First-principles data

bromellite (BeO) by HSE -> calculated E_g (direct) 9.622 eV [experiment: band gap = 10.6 eV]
HfCe2N2S2 [I4/mmm, no. 139] by HSE (remark: doubtful: it includes the strain energy of another functional's geometry) -> heat of formation -2.21 eV/atom
Bi2ThLi2 [P-3m1, no. 164], under an applied pressure of 1 GPa by LDA (VWN) -> harmonic average of the effective mass of holes over crystal directions 0.272 m_e
C3H3BrN2O3 [P2_1/m, no. 11] by HSE06+D3 (remark: doubtful: two programs disagree under rVV10) -> b-axis length 6.386 Å